Calculated properties

- MnPd₄CuNi₃ (Fmm2, orthorhombic): PBEsol+DMFT calculated energy gap 0.00 eV
- Cs₄CdFeF₈ (Cmmm, orthorhombic): PBE0 calculated energy gap 3.88 eV